Calculated properties

RbH [Pm-3m] / r2SCAN / calculated density: 3.16 g cm⁻³ / formation energy ΔEcp relative to the most competing phases: 36 meV/atom / cohesion energy: 1.76 eV/atom; vs lab value: RbH (Fm-3m): cohesive energy 1.82 eV per atom; RbH (rock salt, Fm-3m): density 2.6 g/cm³ (direct determination)